DFT results

1. S + Se system (two neutral atoms in free space), lowest potential curve found, separated-atom asymptote set to zero: scalar-relativistic PBE0 (remark: not checked against measurements) pair interaction energy at an interatomic distance of 0.5 Å 1087.0 eV, pair interaction energy at an interatomic distance of 0.6 Å 600.8 eV, pair interaction energy at an interatomic distance of 0.7 Å 352.8 eV, pair interaction energy at an interatomic distance of 0.8 Å 221.5 eV, pair interaction energy at an interatomic distance of 0.9 Å 144.9 eV, pair interaction energy at an interatomic distance of 1 Å 95.68 eV